Calculated properties

Cd2Sn3O8 (C2/m), at 1.5 GPa
functional: PBEsol
lowest ω_opt(Γ) (< 0 if imaginary): 91.64 cm^-1

Zr2AuB2 (Cmmm)
functional: PET-OMAD-S (machine-learned potential)
lowest ω_opt(Γ) (< 0 if imaginary): 94.18 cm^-1